Calculated properties

Compound & Space group & Functional & Calculated E$_{g}$ (direct) [eV] \\
\hline
WOCl$_{3}$ & Imm2 & DFT-HSE06 & 1.39 \\